Computed values

Compound & Space group & Case & Method & Result \\
\hline
Fe5AlSi4 & P212121 & (001) surface & r²SCAN & surface energy γ 2.0 J/m² \\
PbMg2F6 & P-31m & - & r²SCAN & formation energy -3.4 eV atom⁻¹ \\
Zn2Ti3O(210) surface & P4_132 & - & r²SCAN & surface energy γ 2.0 J/m² \\
PdBaS2 & Cmcm & - & r²SCAN & K0 45 GPa; modulus of elasticity in shear 19 GPa; Young modulus 50.2 GPa \\
Mg2Rb2S3 & C2/m & - & r²SCAN & bulk modulus 29 GPa \\
Ga2Cu2TeS3 & C2 & - & r2SCAN+rVV10 & formation energy -0.6 eV atom⁻¹ \\
Sr2TeF2 & P-3m1 & - & r²SCAN & crystal density 4.63 g/cm3; E_compound − E_competing phases 111 meV/atom; cohesion energy 4.77 eV atom⁻¹ \\
TeBr & C2/m & scheme: MBD, parts: chains & HSE06+MBD (on r2SCAN+rVV10's structures) & binding energy between chains from HSE06 with many-body dispersion 131 meV/Å \\
rock-salt LaN(100) surface & Fm-3m & - & r²SCAN & IP 3.0 eV \\
CuZr5Sb3(11-20) surface & P6_3/mcm & - & r²SCAN & surface energy γ 1.5 J/m² \\
BaZnOSe & Cmcm & - & r2SCAN+rVV10 & bulk modulus 63 GPa \\
Sn2Na2O3 & I2_13 & - & r2SCAN+rVV10 & bulk modulus 37 GPa \\